Simulation summary

rev-vdW-DF2 predicts that TaPt2Se6 (C2/m) has a mean atomic volume of 22 A^3/atom.

LDA predicts that MnB2 (manganese boride) (P6/mmm) (at 20 GPa) has a computed Eg of 0.0 eV. Measurements on MnB2 (P6/mmm) at ambient pressure find a band gap of 0 eV (a metal, no gap).

GLLB-SC predicts that cubic CsPbBr3 (Pm-3m) has a computed lowest direct band-gap energy E_dir of 2.920 eV.

PBEsol gives a sheet of TiSTe (-1.5% uniaxial strain in its plane, at right angles to a shortest lattice vector) an in-plane transverse strain of 0.223 %.

PBEsol gives ordered Hf0.5Zr0.5O2 (P-4m2) (+1.5% biaxial strain in the (001) plane) an a of 3.623 angstrom, a c of 5.125 angstrom, a density of 8.239 g/cm³, an average distance from each atom to its closest neighbor of 2.081 angstrom, a shortest Zr–X distance (X in the first shell) of 2.086 angstrom and a d_max from Zr to its first coordination shell of 2.086 angstrom.

LDA predicts that Sn7ZnO8 (tin zinc oxide) (Pmm2) (-1% biaxial strain in the (001) plane) has a harmonic average of the effective mass of holes over crystal directions of 1.488 m_0.

B3LYP gives SnOS (P213) (+2% uniaxial strain along [110]) (remark: doubtful: it includes the strain energy of another functional's geometry) a total energy per atom referenced to zero strain of -0.021 meV/atom.

PBEsol gives Cu2ZnHfS4 (copper zinc hafnium sulfide) (I-4) (-1% uniaxial strain along [110]) a c of 10.88 angstrom, a density of 5.400 g/cm³, an average distance from each atom to its closest neighbor of 2.299 angstrom, a shortest Cu–X distance (X in the first shell) of 2.279 angstrom, a d_max from Cu to its first coordination shell of 2.283 angstrom and a mean ε_trans of 0.372 %.